Simulation summary

Formula; System; Method; Remark; Thermodynamically stable charge state with E_F at the valence band maximum of amorphous HfO2 [e]; Defect charge state with the Fermi level at the conduction band edge of amorphous HfO2 [e]
Si on Hf's site near the interface of amorphous HfO2 on amorphous SiO2; 0.3 Å into the amorphous HfO2 from interface 2, at a site bonded to 7 O; TASK; "one site in one model; shallow levels aren't counted"; 2; -2
interstitial H near the interface of amorphous HfO2 on amorphous Al2O3; 1.1 Å into the amorphous Al2O3 from interface 1, bonded to 1 O at charge +1, bonded to 1 Al + 1 Hf at charge -1; HSE06; "one site in one model; shallow levels aren't counted; its depth differs with its charge"; 1; -1